DFT results

PBEsol run on RuNiSi2 (110) surface (P4/mmm), 6.2 Å film finished: mean distance to the nearest neighbour = 2.421 Å, distance between the film's outermost nuclei = 4.239 Å, shortest distance between two atoms = 2.369 Å
PBE+D3(BJ) run on 4Hb-tantalum diselenide, isolated sheet, 1 layer finished: mean distance to the nearest neighbour = 2.600 Å, height between the outermost atoms = 3.334 Å, lattice constant a = 3.456 Å
r2SCAN run on ordered In0.6Ga0.4As (100) surface (Imm2), 4.2 Å film finished: mean distance to the nearest neighbour = 2.478 Å, distance between the film's outermost nuclei = 2.924 Å, shortest distance between two atoms = 2.394 Å
PBE run on PtNiSi2 (100) surface (Pmn2_1), 5.3 Å film finished: mean distance to the nearest neighbour = 2.307 Å, distance between the film's outermost nuclei = 3.392 Å, shortest distance between two atoms = 2.250 Å
PBE+D3(BJ) run on vanadium disulfide (VS2) (P-3m1), isolated sheet, 3 layers finished: mean distance to the nearest neighbour = 2.331 Å, height between the outermost atoms = 14.20 Å, mean spacing of the layers = 5.618 Å
PBE run on Fe2O3 (R-3c), (0001) surface, 8.9 Å film finished: mean distance to the nearest neighbour = 1.888 Å, distance between the film's outermost nuclei = 7.899 Å, shortest distance between two atoms = 1.828 Å
PBEsol run on BaFe2OS2 (100) surface (Pmmn), 5.8 Å film finished: mean distance to the nearest neighbour = 2.081 Å, distance between the film's outermost nuclei = 4.021 Å, shortest distance between two atoms = 1.802 Å
PBEsol run on TaAl (110) surface (P4/mmm), 11.9 Å film finished: mean distance to the nearest neighbour = 2.783 Å, distance between the film's outermost nuclei = 9.973 Å, shortest distance between two atoms = 2.739 Å